Simulation summary

crystal	case	theory	remark	bulk modulus (Voigt–Reuss–Hill average) [GPa]	shear modulus (Voigt–Reuss–Hill average) [GPa]
HfO$_2$:(Al,Mo) in the polar Pca2₁ phase, on 6.25% and 3.12% of cation sites respectively	fully relaxed Hf$_{29}$Al$_2$MoO$_{64}$ supercell, one special quasi-random structure	r²SCAN+rVV10	not checked against measurements; uncertain, as one strain is very soft	196	108
tetragonal (P42/nmc) HfO$_2$ doped with Ca on 3.12% of the cation sites, with compensating vacancies on 1.56% and uncompensated vacancies on 1.56% of the O sites	fully relaxed Hf$_{31}$CaO$_{62}$ supercell, one special quasi-random structure	r²SCAN+rVV10	not checked against measurements; the tetragonal cell is distorted, and is tetragonal only on average	209	73
Hf$_{0.5}$Zr$_{0.5}$O$_2$:(Y,Mo) in the polar Pca2₁ phase, on 12.5% and 6.25% of cation sites respectively	fully relaxed Hf$_{13}$Zr$_{13}$Y$_4$Mo$_2$O$_{64}$ supercell, one special quasi-random structure	DFT-LDA	not checked against measurements	203	99
tetragonal (P42/nmc) Hf0.25Zr0.75O2 with Sc on 12.5% of the cation sites and compensating vacancies on 3.12% of the O sites	stress-free, one quasi-random Zr21Hf7Sc4O62 cell	r²SCAN+rVV10	not checked against measurements	189	73
Al-doped ferroelectric ZrO$_2$ (Pca21, 6.25% cation substitution, 1.56% of O sites vacant for charge compensation) with dopants filling adjacent (001) cation planes one after another	variable-cell relaxation to zero stress, Zr$_{30}$Al$_2$O$_{63}$ supercell	HSE	not checked against measurements	185	92
Hf$_{0.25}$Zr$_{0.75}$O$_2$ (Pca2₁) doped with Si at 6.25% of the cation sublattice	fully relaxed Zr$_{23}$Hf$_7$Si$_2$O$_{64}$ supercell, one special quasi-random structure	r²SCAN+rVV10	not checked against measurements; a more distorted form of the stress-free polar phase is lower; uncertain, as one strain is very soft	195	86